Calculated properties

H interstitial near the GeO2–Ge(110) interface, 7.7 Å into Ge from interface 1, 2 Ge bonds at q = +1, 1 Ge bonds at q = -1 | r2SCAN meta-GGA (remark: one site in one model; one charge is only metastable; the same calculation in HSE06 missed its lab check) | Et − Ev (+1/0), Ge 0.44 eV